Calculated properties

- PtPd3P in C2/m: HSE06 (remark: doubtful: it includes the strain energy of another functional's geometry) energy of formation -0.54 eV per atom
- Pd5AuIn6 in P2/m, neutral Au-on-Pd antisite (site 1 of 3), 24-atom cell, from the pure elements: PBEsol defect formation energy 0.91 eV